Simulation summary

Ga2AlAs3 (P3m1), ε_biax = -2.25% in the (0001) plane
functional: PET-OMat-S (machine-learned potential)
strain energy Es: 11.35 meV per atom
average in-plane stress (tensile positive): -3.528 GPa

BaSrZr2O6 (P4/mmm), strained +1.8% in shear between [100] and [001]
functional: PBEsol
strain energy Es: 1.148 meV per atom
shear stress component: 1.420 GPa

CrGaF5 (Immm), ε_biax = +3% in the (010) plane
functional: PBEsol
remark: doubtful
strain energy Es: 18.00 meV per atom

antifluorite Na2S (Fm-3m), -1.6% biaxial strain in the (001) plane
functional: PET-OMat-S (machine-learned potential)
strain energy Es: 1.998 meV per atom
average in-plane stress (tensile positive): -0.901 GPa

zirconium germanate (I-4m2), +4.5% biaxial strain in (110), no Poisson relaxation
functional: LDA
strain energy Es: 56.90 meV per atom
average in-plane stress (tensile positive): 15.60 GPa

GeSnI4, sheet, -0.75% biaxial strain in its plane
functional: PBE
strain energy Es: 0.575 meV per atom
avg. in-plane σ2D (tension > 0): -0.191 N/m

Ag (R-3m), -1.5% uniaxial strain along [1-100]
functional: LDA
remark: doubtful
strain energy Es: 1.491 meV per atom

MnFe2 (P-3m1), -4.5% biaxial strain in (0001), no Poisson relaxation
functional: PET-OMat-S (machine-learned potential)
strain energy Es: 31.87 meV per atom
average in-plane stress (tensile positive): -17.49 GPa

Y2Sc2AlN5 (Cm), [100] axis strained uniaxially by -3.6%
functional: PET-MAD-S 1.6+D3(BJ) (machine-learned potential)
strain energy Es: 17.36 meV per atom
axial stress under uniaxial loading (tensile positive): -13.04 GPa

alpha-titanium (P63/mmc), [0001] axis strained uniaxially by +2.25%
functional: PET-OMAD-S (machine-learned potential)
strain energy Es: 3.613 meV per atom
axial stress under uniaxial loading (tensile positive): 2.952 GPa

tetrataenite (NiFe), +1.5% axial strain along [001] at fixed cross-section
functional: CHGNet 0.3.0 (machine-learned potential)
strain energy Es: 1.050 meV per atom
axial stress under uniaxial loading (tensile positive): 1.856 GPa

NiWO4 (P2/c), +2.4% uniaxial strain along [100]
functional: CHGNet 0.3.0 (machine-learned potential)
strain energy Es: 1.958 meV per atom
axial stress under uniaxial loading (tensile positive): 2.348 GPa

rock-salt lead telluride (Fm-3m), [001] axis strained uniaxially by -1.2%
functional: MACE-MPA-0 (machine-learned potential)
strain energy Es: 1.468 meV per atom
axial stress under uniaxial loading (tensile positive): -1.129 GPa

Li6AsO5Cl (F-43m), ε_biax = +2.25% in the (001) plane
functional: rSCAN
strain energy Es: 3.554 meV per atom
average in-plane stress (tensile positive): 2.200 GPa

KPtS6I (P312), +1.5% biaxial strain in (10-10), no Poisson relaxation
functional: MACE-MPA-0 (machine-learned potential)
strain energy Es: 1.716 meV per atom
average in-plane stress (tensile positive): 0.591 GPa

HfTiN2 (P3m1), [1-100] axis strained uniaxially by +0.5%
functional: MACE-MPA-0 (machine-learned potential)
strain energy Es: 0.287 meV per atom
axial stress under uniaxial loading (tensile positive): 1.725 GPa

alpha-quartz silica, +2% axial strain along [0001] at fixed cross-section
functional: PBE
strain energy Es: 1.606 meV per atom
axial stress under uniaxial loading (tensile positive): 1.933 GPa

InGa2As2Sb (P3m1), ε_biax = +2% in the (10-10) plane
functional: MACE-MPA-0 (machine-learned potential)
strain energy Es: 6.310 meV per atom
average in-plane stress (tensile positive): 1.784 GPa

GaAlSbBi (P3m1), ε_biax = +0.75% in the (0001) plane
functional: PET-OMat-S (machine-learned potential)
strain energy Es: 1.022 meV per atom
average in-plane stress (tensile positive): 0.676 GPa

NiCu5 (P4/mmm), +1% axial strain along [100] at fixed cross-section
functional: MEAM (force field)
strain energy Es: 0.879 meV per atom
axial stress under uniaxial loading (tensile positive): 2.364 GPa

Ti2Pt2SiGe (P-4m2), [100] axis strained uniaxially by -2.4%
functional: PBEsol
strain energy Es: 5.720 meV per atom
axial stress under uniaxial loading (tensile positive): -4.383 GPa

24R-SiC (R3m), -0.75% biaxial strain in the (0001) plane
functional: PBEsol
strain energy Es: 2.239 meV per atom
average in-plane stress (tensile positive): -4.605 GPa

Sn4Se5S3 (Cm), [001] axis strained uniaxially by +4.5%
functional: MACE-MPA-0+D3(BJ) (machine-learned potential)
strain energy Es: 3.706 meV per atom
axial stress under uniaxial loading (tensile positive): 1.066 GPa

ScBSe3 (I-4m2), +1.5% biaxial strain in the (001) plane
functional: PBE
strain energy Es: 5.225 meV per atom
average in-plane stress (tensile positive): 2.938 GPa

FePt2Ni (Cmmm), +2% biaxial strain in (001), no Poisson relaxation
functional: PBEsol
remark: doubtful
strain energy Es: 16.93 meV per atom

zinc-blende InAs (F-43m), -1% biaxial strain in the (001) plane
functional: PBE+D3
strain energy Es: 1.247 meV per atom
average in-plane stress (tensile positive): -0.697 GPa

NbTi3O8 (C2/m), +2.4% biaxial strain in (001), no Poisson relaxation
functional: PBEsol
strain energy Es: 19.39 meV per atom
average in-plane stress (tensile positive): 11.58 GPa

HfTiZr2O8 (I-42m), -0.75% biaxial strain in the (110) plane
functional: PET-OMat-S (machine-learned potential)
strain energy Es: 0.465 meV per atom
average in-plane stress (tensile positive): -0.980 GPa

cubic potassium hexabromostannate, ε_biax = +0.8% in the (001) plane
functional: r²SCAN
strain energy Es: 0.192 meV per atom
average in-plane stress (tensile positive): 0.143 GPa

SnSi3 (R3m), -0.75% biaxial strain in the (0001) plane
functional: GFN1-xTB (tight binding)
strain energy Es: 1.198 meV per atom
average in-plane stress (tensile positive): -1.022 GPa

Ca2Au2Pb (P4/mbm), [110] axis strained uniaxially by -1%
functional: r²SCAN
remark: doubtful
strain energy Es: 0.438 meV per atom

FeNi3B4 (Pm), strained +3.6% in shear between [010] and [001]
functional: PBE
remark: doubtful: it includes the strain energy of another functional's geometry
strain energy Es: 5.541 meV per atom